Computed values

Within CCSD(T)//ωB97X-D3(BJ), the gas-phase ion-pair formation e⁻ + BH(OMe)2 → B(OMe)2⁺ + H⁻ + e⁻ (remark: not checked against measurements) is found to have a thermochemical threshold energy at 0 K of 9.88 eV.